{"compound": "FeMoSi2", "space_group": "P21", "system": "(100) surface, 9.3 Å film", "method": "DFT (PBEsol)", "surface energy per unit area [J m-2]": 2.97}
{"compound": "Rb2S3", "space_group": "Cmc21", "system": "(100) surface, 7.4 Å film", "method": "PBE+D3(BJ)", "remark": "doubtful: it includes the strain energy of another functional's geometry", "surface energy per unit area [J m-2]": 0.34}
{"compound": "Ni2PtCoSi4(001) surface", "space_group": "P2_1/m", "system": "t_film = 7.7 Å", "method": "optB86b-vdW", "remark": "doubtful: it includes the strain energy of another functional's geometry", "surface energy per unit area [J m-2]": 1.85}
{"compound": "WZnO4(001) surface", "space_group": "P2/c", "system": "t_film = 10.0 Å", "method": "SevenNet-l3i5 (machine-learned potential)", "surface energy per unit area [J m-2]": 0.91}
{"compound": "TaTiSi2(11-20) surface", "space_group": "R-3m", "system": "t_film = 5.4 Å", "method": "PET-OMat-S (machine-learned potential)", "surface energy per unit area [J m-2]": 1.79}
{"compound": "rock-salt TiN", "space_group": "Fm-3m", "system": "(110) surface, 4.5 Å film", "method": "DFT (PBEsol)", "remark": "doubtful: it includes the strain energy of another functional's geometry", "surface energy per unit area [J m-2]": 3.12}
{"compound": "ordered AlP0.75As0.25(11-20) surface", "space_group": "R3m", "system": "t_film = 9.8 Å", "method": "PBE+D3", "remark": "doubtful: it includes the strain energy of another functional's geometry", "surface energy per unit area [J m-2]": 1.04}
{"compound": "high-pressure rhombohedral KO3Cl(11-20) surface", "system": "t_film = 11.4 Å", "method": "DFT (PBE)", "remark": "doubtful: it includes the strain energy of another functional's geometry", "surface energy per unit area [J m-2]": 0.09}